Formula	Space group	System	Functional	Remark	Result
wurtzite BeO with 4.17% Mg on the cation sublattice	-	0 GPa, Be46Mg2O48 quasirandom supercell, single configuration, one polar domain	r2SCAN	not checked against measurements	elastic constant C11 434 GPa; elastic constant C12 126 GPa; elastic constant C13 96 GPa; elastic constant C33 459 GPa; elastic constant C44 139 GPa
reaction TiCpCl3(g) + 7/4 Si2H6(g) → TiSi2(s) + 3/2 SiCl2(g) + 5/2 C2H4(g) + 11/4 H2(g)	-	-	r2SCAN+rVV10//rev-vdW-DF2	this method missed its lab check, putting depositions too far uphill	electronic reaction energy 2.85 eV; reaction free energy with each gas at 1 bar (200 °C) 0.42 eV; reaction free energy with each gas at 1 bar (300 °C) -0.09 eV; reaction free energy with each gas at 1 bar (400 °C) -0.60 eV
organosilicate glass (SiCOH) with two methyl groups to three Si (modelled as Si27C18O45H54)	-	reaction Si-O + H2S → Si-SH + H-O of one molecule with one Si-O bond, at one 1.63 Å bond picked for a low transition state, with the attacked Si bonded to 4 O, and the leaving O to 2 Si at an angle of 126° to the bond	rev-vdW-DF2 on r2SCAN+rVV10 geometries	barely checked against measurements; the glass is a bond-switching model; probably about 0.2 eV too low, to judge by coupled cluster on molecules	transition-state energy (relative to the free gas and the empty glass) 1.30 eV; activation barrier (from the molecule's lowest state beside the bond) 1.62 eV
wurtzite ZnO with 33.3% Sr on the cation sublattice	-	0 GPa, Zn32Sr16O48 quasirandom supercell, single configuration, one polar domain	r2SCAN+rVV10	this method missed its lab check; uncertain, as one strain is very soft; linear only in small strains	piezoelectric constant d33 42.3 pm/V; piezoelectric constant d31 -25.9 pm/V; piezoelectric constant d15 -40.1 pm/V
B1-phase AlN with Ca occupying 4.17% and Ta occupying 2.08% of cation sites	-	relaxed lattice parameters and positions (zero stress), one Al45Ca2TaN48 SQS, no configurational averaging	r2SCAN+rVV10	-	effective coordination number of Al 5.9; mean bond length of Al 2.030 Å; effective coordination number of Ta 6.0; mean bond length of Ta 2.063 Å; effective coordination number of Ca 6.0; mean bond length of Ca 2.216 Å
amorphous InGaZnO4 with a low mass density of 5.24 g cm⁻³	-	Zn atom (neighbours O at 1.86, 1.96 and 1.98 Å; nearest metal Zn at 2.87 Å; 2.13 Å from the defect) at an O vacancy (charge +1; the missing O was bonded to 1 In, 1 Ga and 1 Zn; nearest metals In at 1.8 Å, Zn at 2.1 Å, Ga at 2.8 Å, In at 3.0 Å and Ga at 3.3 Å)	LAK on r2SCAN geometries	a learned potential made the glass; this form is never the stable one in HSE06	net s spin on the atom (in its PAW sphere) 0.000 electrons; net p spin on the atom (in its PAW sphere) 0.004 electrons; net d spin on the atom (in its PAW sphere) 0.009 electrons
aqueous cleavage of the Si-Si bond of SiH2-SiH2 in the ring SiH2(SiH2)3 (a cluster model of amorphous silicon) by HF	-	plus 3 explicit H2O, etchant conc. 1 M, proceeding associatively	ωB97M-V/C-PCM//B3LYP-D4	this method missed its lab check	Gibbs energy of the reactant complex relative to the separated reactants (25 °C) 31.5 kJ/mol; Gibbs energy of the first transition state relative to the separated reactants (Si-F forms and 2 H transfers, 25 °C) 86.5 kJ/mol; Gibbs energy of the first intermediate relative to the separated reactants (adduct, 25 °C) 84.3 kJ/mol; Gibbs energy of the second transition state relative to the separated reactants (Si-Si breaks, 25 °C) 86.5 kJ/mol; Gibbs energy of the second intermediate relative to the separated reactants (with the bond broken and a new group on the center, 25 °C) 68.7 kJ/mol; Gibbs energy of the third transition state relative to the separated reactants (2 H transfers, 25 °C) 73.1 kJ/mol
amorphous SiO2 film surface with an areal OH density of 4.1/nm²	-	reaction O-H* + HfCp(OMe)3 → O-Hf(C5H5)(OMe)2* + MeOH (HfCp(OMe)3 = (cyclopentadienyl)trimethoxohafnium) at a full inhibitor layer of bis(dimethylamino)dimethylsilane (bound by SiMe2(NMe2)2 + H* → SiC4H12N* + C2H7N; 2.1 per nm²), at a gas pressure of 10 Pa, in a 1.45 nm² simulation cell	transition-state theory on ωB97M-V//r2SCAN+rVV10	not checked against measurements; one patch of a glass that a learned potential made; the slab has a lower form; with estimated vibrations	log10 of the net rate per site in s⁻¹, ignoring competing reactions (150 °C) -3.1; log10 of the net rate per site in s⁻¹, ignoring competing reactions (250 °C) -3.6; log10 of the net rate per site in s⁻¹, ignoring competing reactions (350 °C) -4.0
NiAl (110), bare	-	reaction RuCp2 → C10H9Ru* + H* (by C-H scission; RuCp2 = bis(cyclopentadienyl)ruthenium), 0.92 nm² supercell	r2SCAN+rVV10	this method missed its lab check on barriers	activation barrier (from the adsorbed state) 0.78 eV; transition-state energy (relative to the separated reactants) 0.13 eV
amorphous InGaO_x (In/Ga = 1/2)	-	O atom (bonded to 1 In and 3 Ga; 2.87 Å from the defect) at interstitial H (charge -1; as H on metal; nearest metals In at 1.9 Å, In at 1.9 Å, Ga at 2.7 Å, Ga at 2.8 Å and Ga at 3.3 Å)	r2SCAN	such values missed their lab check; a learned potential made the glass; usually not the lowest form at this charge	quadrupole coupling C_Q of ¹⁷O 3.42 MHz; field-gradient asymmetry η 0.69
Ti2N (dititanium nitride)	P42/mnm	substitutional tin impurity at the titanium site (Sn_Ti), Δμi ≤ 0 and vacancy E_f ≥ 0 as the only bounds on the rich limits, no limits from other compounds	optB86b-vdW on r2SCAN geometries	not checked against measurements	solution energy (Ti-rich, Sn from bulk Sn) 3.93 eV; solution energy (N-rich, Sn from bulk Sn) 1.76 eV
HNMe2 adsorbed on AlN(0001), with NH2 on three in four of the top Al atoms and NH3 on the rest	-	undissociated, 1.00 molecules/nm²	r2SCAN+rVV10	not checked against measurements; the slab has an unscreened polarization field	adsorption energy (negative if bound) -0.48 eV